First-principles data

r2SCAN+rVV10 gives Nb3K3Si2O13 (P31c, No. 159) a calculated band gap Eg of 3.42 eV. HSE06 gives Ca2GeICl4 (P-3m1, No. 164) a calculated band gap Eg of 0.29 eV. HSE06 gives BeSiO3 (Ibam, No. 72) a calculated band gap Eg of 7.55 eV. HSE06 gives ordered K0.4Na1.6O (C2/m, No. 12) a calculated band gap Eg of 3.01 eV. PBE predicts that Ir4Os4Co (I4/mmm, No. 139) has a calculated band gap Eg of 0.00 eV. DD-r2SCANH with spin-orbit coupling predicts that Ba3Tl4O5 (R3m, No. 160) has a calculated band gap Eg of 2.07 eV. HSE06 gives Au2Li2P2S6 (C2/m, No. 12) a calculated band gap Eg of 3.06 eV. r2SCAN+rVV10 gives SrCs2I4 (I4/mmm, No. 139) a calculated band gap Eg of 4.25 eV. HSE06 predicts that Sn2ZnBaS6 (P1, No. 1) has a calculated band gap Eg of 2.85 eV. DD-RSH-CAM with spin-orbit coupling gives CdNaCsTe2 (I-4m2, No. 119) a calculated band gap Eg of 2.43 eV. HSE06 gives PtPbF4 (I4/mcm, No. 140) a calculated band gap Eg of 3.63 eV. r2SCANh predicts that CoCuO3 (R32, No. 155) has a calculated band gap Eg of 1.39 eV. PBE predicts that Sc2Ti3B4N3 (P-3m1) has a calculated band gap Eg of 0.00 eV. PBE predicts that IrMn3N (P-4m2, No. 115) has a calculated band gap Eg of 0.00 eV. r2SCAN gives SnTl4S4 (P2_1, No. 4) a calculated band gap Eg of 1.76 eV. In experiments on SnTl4S4 (monoclinic), the band gap is 1.31 eV. HSE06 predicts that orthorhombic AgTaO3 (Cmcm) has a calculated band gap Eg of 3.36 eV. HSE06+D3 gives TlSbS2 (thallium antimony sulfide) (C2/c, No. 15) a calculated band gap Eg of 1.08 eV. Experimentally, TlSbS2 (P-1) has a band gap of 1.54 eV (300 K, indirect, electroabsorption). HSE06 predicts that CsKAuP (Ama2) has a calculated band gap Eg of 1.66 eV. HSE06 with spin-orbit coupling predicts that Ti2Ba3Li4N6 (C2/m, No. 12) has a calculated band gap Eg of 2.20 eV. GW (G0W0 from HSE06) predicts that K2IrTlH6 (Fm-3m) (start: HSE06) has a calculated band gap Eg of 3.61 eV. HSE06 predicts that CsAl(SO4)2 (aluminum cesium sulfate) (P-3, No. 147) has a calculated band gap Eg of 7.83 eV. r2SCAN gives BiTbF6 (Fm-3m, No. 225) (remark: 4f levels left out) a calculated band gap Eg of 5.96 eV. PBE predicts that LaBa4SbSe4 (P4/nmm, No. 129) has a calculated band gap Eg of 0.00 eV. PBE predicts that KIF4 (potassium tetrafluoroiodate) (Pm-3m, No. 221) has a calculated band gap Eg of 3.34 eV. r2SCANh gives AcON3 (P4/nmm, No. 129) a calculated band gap Eg of 5.41 eV. PBE gives BiNa3O3 (P-1, No. 2) a calculated band gap Eg of 2.69 eV. HSE06 gives IrCoS3 (Pna2_1, No. 33) a calculated band gap Eg of 1.11 eV. HSE06 predicts that YbCsI3 (Pnma, No. 62) has a calculated band gap Eg of 3.52 eV. HSE06 predicts that AcYS3 (Pnma, No. 62) has a calculated band gap Eg of 1.63 eV. PBE gives SrMnCr2S6 (C2/m) a calculated band gap Eg of 0.62 eV. HSE06 predicts that NiO2 (P63mc) has a calculated band gap Eg of 2.51 eV. HSE06 gives KHo2CuSe4 (Cmcm) (remark: 4f levels left out) a calculated band gap Eg of 1.73 eV.